{"formula": "C in the Si(001) surface at a strain of +4% and Bi chemical potential Δμ = −0.48 eV", "xc": "Our DFT code (r2SCAN)", "specific surface energy [J/m²]": 0.882, "clearing threshold in Δμ [eV]": -1.09, "mean surface stress ⟨f⟩ [N/m]": -0.437, "distance from a phase boundary [eV]": 0.41, "energy change upon segregation ΔE_seg [eV]": -0.111}
{"formula": "silicon in germanium (001) under iodine at Δμ = −0.39 eV", "xc": "VASP (PBE)", "specific surface energy [J/m²]": 0.713, "mean surface stress ⟨f⟩ [N/m]": -0.568, "distance from a phase boundary [eV]": 0.035, "energy change upon segregation ΔE_seg [eV]": -0.103}